DFT results

| compound | space group | system | functional | remark | result |
|---|---|---|---|---|---|
| a-Si4O5N2 | - | reaction Si-O + HBr → Si-Br + H-O of one molecule with one Si-O bond, at a typical Si–O–Si linkage of 117°, breaking bond 1.64 Å, target Si bonded to 3 O and 1 N, leaving O to 2 Si | PBE0-D3(BJ) on r²SCAN+rVV10 geometries | a learned potential made the glass | calculated Eg (Γ point, unreacted cell without the molecule) 5.80 eV; calculated supercell band gap at Γ with the unreacted molecule nearby 5.78 eV; calculated Eg(Γ) at the transition state 5.74 eV; calculated cell bandgap at the Γ point after the reaction 5.86 eV |
| zinc-blende ZnS | F-43m | Cl on S's site next to interstitial H, charge 0, atom: Cl with 4 Zn at 2.36 to 2.79 Å, part of the defect | PBEsol ΔSCF on r²SCAN geometries | such values missed their lab check, which had only other elements | Cl 2p core-level shift with respect to Cl_S in the +1 charge state -1.03 eV |
| atomic H adsorbed on Al/Ni-terminated NiAl(110) precovered with 6.4 NH per nm² | - | 0.94 nm² cell | r²SCAN+rVV10//rev-vdW-DF2 | the same calculation in rev-vdW-DF2 missed its lab check on clean surfaces | formation energy relative to H2(g) -0.55 eV; change in E_ads with respect to the pristine surface (positive = less strongly bound) -0.10 eV |
| a-GaZnO (Ga:Zn = 1:5) | - | O atom (bonded to 1 Ga and 2 Zn at 1.87 to 1.95 Å), quenched structure 7, no defects | r²SCAN | such values missed their lab check; a learned potential made the glass | ¹⁷O quadrupolar coupling constant C_Q 4.62 MHz; η (EFG) 0.68 |
| α-cristobalite SiO2(101) with 4.9 single silanols per nm² | - | band of the bend of SH bonded to Mo (one mode per cell) at the reacting site after the step O-MoCl4* + H2S → O-MoCl3(SH)* + HCl (earlier: MoCl5 binds at O-H and loses Cl as HCl), 1.6 nm² cell | rev-vdW-DF2 | not checked against measurements; the product may have lower forms | IR band intensity per simulation cell (electric field along the surface normal) 1.3 km/mol |
| ZrO2(-111) (monoclinic, hydroxylated, bridging OH at 4.5 nm⁻²) | - | Si atom (bonded to 3 O and C, and to O of the surface) of intact adsorbed Si(nPr)(OMe)3, 0.75 nm⁻² coverage | HSE06 ΔSCF on r²SCAN+rVV10 geometries | its lab check passed, but had no case like this; a bond of the surface opens | EB(Si 2p3/2) (adsorbate-free surface E_vac = 0, calibrated to one experimental line) 107.35 eV |
| titanium carbide | Fm-3m, #225 | neutral Ti-site vacancy (V_Ti) | RPBE on r²SCAN geometries | not checked against measurements; the vacancy reconstructs | formation energy relative to bulk Ti 5.31 eV |
| amorphous multicomponent oxide with In, Ga and Zn cations in a mole ratio of 1:1:4 | - | Zn atom (bonded to 4 O; to 5 O without the defect; 2.85 Å from the defect) at interstitial H (charge -1; as a hydroxyl; nearest metals Zn at 2.5 Å, In at 2.6 Å, Zn at 2.9 Å, In at 2.9 Å and Zn at 3.4 Å) | r²SCAN | not checked against measurements; a learned potential made the glass; metals trap two of the electrons, and in HSE06 such forms are almost never as stable as charge +1; includes a lasting rearrangement of the glass; without the cell's charged background, about 0.2 eV higher per unit of positive charge; with the core hole its sign may differ | initial-state ΔBE(Zn 1s) vs. the Zn mean in the defect-free film 0.64 eV; defect-induced initial-state shift in the Zn 1s binding energy of the same atom 0.48 eV |
| V_O–H complex near the a-HfO2/a-Al2O3 interface | - | 1.9 angstroms inside the HfO2 (amorphous) from interface 1 | r²SCAN | one site in one model; the same calculation in HSE06 missed its lab check | +1/-1 CTL referenced to the VBM of amorphous HfO2 3.48 eV |
| zinc oxide | - | defect pair of a Na atom occupying a Zn lattice site and a N atom occupying an O lattice site (Na_Zn–N_O), charge +2, spin 1, about C1 symmetry, nucleus: O with 4 Zn at 1.92 to 1.98 Å, 2.96 Å from the atom with the most spin | PBEsol on HSE06 geometries | - | isotropic hyperfine interaction with the oxygen-17 nucleus -3.67 MHz; ¹⁷O dipolar hyperfine coupling T (A∥ = a_iso + 2T) -1.89 MHz; ¹⁷O nuclear quadrupole coupling e²Qq/h -0.77 MHz; Voronoi atomic spin population ρ 0.023 electrons |
| a-InZnO (In:Zn = 1:5) | - | 12 In atoms, quenched structure 4, no defects | r²SCAN | such values missed their lab check, which had only other elements; a learned potential made the glass | overall mean magnitude of the ¹¹⁵In NMR quadrupolar coupling C_Q 169 MHz; mean absolute ¹¹⁵In C_Q of the 10 InO5 sites 182 MHz |
| H interstitial near the o-HfO2(100)/a-SiO2 interface | - | distance to interface 1 = 0.9 Å, in a-SiO2, CN(O) = 1 at q = +1, CN(Si) = 1 at q = -1 | HISS | one site in one model; the H stays a proton, with its electrons on the stack's own atoms; the same calculation in HSE06 missed its lab check | effective correlation energy U_eff at charge state 0 -3.66 eV |
| MgZnSe2 | P-4m2, #115 | Al atom occupying a Zn lattice site (Al_Zn), ordered alloy, elemental reference states for all atomic chemical potentials | HSE | not checked against measurements | formation energy ΔEf with the Fermi level at the center of the bandgap -0.46 eV; equilibrium charge state for a mid-gap Fermi level 1 e; formation energy in the +1 charge state with the Fermi level at the valence band maximum -1.94 eV |
| amorphous In-Ga-Zn oxide (In:Ga:Zn = 2:1:1) | - | O atom (bonded to 2 Ga and 1 Zn; 3.43 Å from the defect) at interstitial H (charge +1; as a hydroxyl; nearest metals Ga at 2.4 Å, Ga at 2.6 Å, Ga at 2.8 Å, In at 3.1 Å and Zn at 3.1 Å) | r²SCAN | not checked against measurements; a learned potential made the glass; without the cell's charged background, about 0.2 eV higher per unit of positive charge; with the core hole its sign may differ | initial-state ΔBE(O 1s) vs. the O mean in the defect-free film -0.17 eV; defect-induced initial-state shift in the O 1s binding energy of the same atom -0.01 eV |
| amorphous In-Ga-Zn oxide (In:Ga:Zn = 1:4:1) | - | O atom (bonded to 3 Ga and 1 Zn at 1.85 to 2.07 Å), defect-free, quenched sample 7 | r²SCAN | such values missed their lab check; a learned potential made the glass | ¹⁷O quadrupolar coupling constant C_Q -2.31 MHz; η (EFG) 0.72 |
| h-BN | P63/mmc | B on N's site next to C on N's site, at the measured lattice, charge 0, spin 1/2, about C1 symmetry, nucleus: B with 1 N at 1.38 Å, 1 C at 1.50 Å and 1 B at 1.59 Å, 1.59 Å from the atom with the most spin | PBEsol on HSE06 geometries | - | ¹¹B Fermi contact term A_iso 12.7 MHz; ¹¹B anisotropic hyperfine constant b (A∥ = a + 2b) 8.00 MHz; ¹¹B nuclear quadrupole coupling eQV_zz/h -3.04 MHz; Voronoi atomic spin population ρ 0.097 electrons |